| crystal | symmetry | case | method | quadrupole coupling constant C<sub>Q</sub>(²⁷Al) [MHz] | local spin population from Voronoi analysis [electrons] |
|---|---|---|---|---|---|
| wurtzite aluminium nitride | P6<sub>3</sub>mc, No. 186 | Hf–Hf complex (Hf<sub>Al</sub>–Hf<sub>Al</sub>), charge +1, spin 1/2, about Cs symmetry, nucleus: Al with 4 N at 1.88 to 1.90 Å, 5.34 Å from the atom with the most spin | PBEsol on HSE06 geometries | 1.61 | 0.004 |
| alpha-Al2O3 | R-3c | C on O's site next to C on O's site, charge -1, spin 1/2, about C1 symmetry, nucleus: Al with 5 O at 1.87 to 2.05 Å and 1 C at 1.92 Å, 2.76 Å from the atom with the most spin | r2SCAN on HSE06 geometries | -9.80 | 0.048 |